Simulation summary

compound & space group & functional & result \\
\hline
Pt-In-Ga compound PtInGa & #189 & DFT (r2SCAN) & optical absorption per unit volume of a small spherical particle in water between 400 and 700 nm 19 μm²/μm³; optical absorption per unit volume of a small spherical particle in water between 700 and 1350 nm 2.5 μm²/μm³ \\
Na3Al2P2O8F3 & #36 & DFT (r2SCAN) & F 2p PDOS per atom integrated over occupied states 5.7; occupied F 2p band centre relative to the VBM -3.90 eV \\
Au12Zn6Ge & R-3 & DFT (r2SCAN) & minimum gold–zinc bond distance d_min 2.66 angstrom; minimum gold–germanium bond distance d_min 2.94 angstrom \\
C20H20I2N8 & #2 & hybrid DFT (HSE06) & theoretical band gap Eg 3.52 eV \\
MgFe4Rh5 & P4/mmm & DFT (r2SCAN) & Js 1.54 T; degree of spin polarisation at the Fermi energy -64 % \\
Na2MnInSe4 (sodium manganese indium selenide) & #10 & DFT (r2SCAN) & minimum manganese–selenium bond distance d_min 2.61 angstrom; minimum indium–selenium bond distance d_min 2.73 angstrom; minimum sodium–selenium bond distance d_min 2.95 angstrom \\
Sr2CuCl6 (strontium copper chloride) & #14 & hybrid DFT (HSE06) & largest magnitude of the magnetisation integrated over one Cu-centred atomic sphere 0.67 Bohr magnetons \\
Zr-V-Au compound Zr2VAu & #123 & DFT (r2SCAN) & net spin moment 0.00 μB/atom \\
Ca-Pd compound CaPd & #62 & DFT (r2SCAN) & formation energy -0.67 eV atom⁻¹ \\
Y2PtSi (yttrium platinum silicide) & #38 & DFT (r2SCAN) & minimum platinum–silicon bond distance d_min 2.65 angstrom; minimum yttrium–platinum bond distance d_min 2.96 angstrom; minimum yttrium–silicon bond distance d_min 2.97 angstrom \\
Mg-Pd-Zn compound Mg2Pd2Zn15 & #166 & DFT (r2SCAN) & ε″ (interband, 0.5 eV) 132; ε″ (interband, 0.75 eV) 108; ε″ (interband, 1 eV) 72; ε″ (interband, 1.25 eV) 59; ε″ (interband, 1.5 eV) 46; ε″ (interband, 2 eV) 26 \\
Pt3Se4 (platinum selenide) & #227 & hybrid DFT (HSE06) & theoretical band gap with SOC 0.00 eV \\
Ca-Pd compound Ca6Pd5 & #71 & DFT (r2SCAN) & ε″ (interband, 0.5 eV) 63; ε″ (interband, 0.75 eV) 68; ε″ (interband, 1 eV) 36; ε″ (interband, 1.25 eV) 31; ε″ (interband, 1.5 eV) 19; ε″ (interband, 2 eV) 8.0 \\
Hf-Pd-Zn compound Hf2PdZn3 & #191 & DFT (r2SCAN) & unscreened plasma frequency 3.96 eV; root-mean-square Fermi velocity 3.95 ×10⁵ m/s; ρλ 13.7 ×10⁻¹⁶ Ω m²; minimum plasma frequency 3.19 eV; maximum plasma frequency 5.17 eV; best-axis ρλ 8.09 ×10⁻¹⁶ Ω m² \\
C10H22Cl2CuN2O8S2 & #2 & r²SCAN+rVV10 & absolute value of eQV_zz/h at the copper nucleus 16.7 MHz; frequency of the uppermost Cu NQR line 8.37 MHz; zz component of the S electric-field-gradient tensor in its principal axis system -17.6 ×10²¹ V/m²; η of the EFG at S 0.83; absolute value of eQV_zz/h at the sulfur nucleus 29.6 MHz; frequency of the uppermost S NQR line 16.4 MHz \\
BaTcF6 & R-3 & DFT (r2SCAN) & VB effective density of states at 300 K 2.5e+21 cm⁻³; energy separation to the next valence band of the same spin 0.00 eV; absolute VBM↑–VBM↓ separation 2.53 eV \\